## Ag5S4Sb [C2/m]
PET-MAD-S 1.6 (machine-learned potential) results
remark: without LO-TO splitting
highest Γ-point phonon frequency: 282 cm-1

## CuHg6 [R-3m]
PET-MAD-S 1.6 (machine-learned potential) results
remark: without LO-TO splitting
highest Γ-point phonon frequency: 121 cm-1

## AgAlPtRu [F-43m]
r²SCAN results
remark: doubtful; without LO-TO splitting
highest Γ-point phonon frequency: 219 cm-1

## Ti4MoIr3 [I4/mmm]
PET-OMat-S (machine-learned potential) results
remark: without LO-TO splitting
highest Γ-point phonon frequency: 340 cm-1

## B4Co2Mn [Immm]
PBEsol results
remark: without LO-TO splitting
highest Γ-point phonon frequency: 927 cm-1

## NiAlF6 [R-3]
PET-OMat-S (machine-learned potential) results
remark: without LO-TO splitting
highest Γ-point phonon frequency: 650 cm-1

## GaBiO4 [Cmmm]
MACE-MPA-0 (machine-learned potential) results
remark: without LO-TO splitting
highest Γ-point phonon frequency: 601 cm-1

## Ge3SeTe2 [P3m1]
PET-OMAD-S (machine-learned potential) results
remark: without LO-TO splitting
highest Γ-point phonon frequency: 179 cm-1

## Sr2UPbO6 [Fm-3m]
SevenNet-l3i5 (machine-learned potential) results
remark: without LO-TO splitting
highest Γ-point phonon frequency: 707 cm-1

## Fe3RhPt2 [P3m1]
MACE-MPA-0 (machine-learned potential) results
remark: without LO-TO splitting
highest Γ-point phonon frequency: 238 cm-1

## HgZn2Te3 [Imm2]
Stillinger-Weber (force field) results
remark: without LO-TO splitting
highest Γ-point phonon frequency: 271 cm-1

## Ni4S4V [I-42m]
PBEsol results
remark: without LO-TO splitting
highest Γ-point phonon frequency: 472 cm-1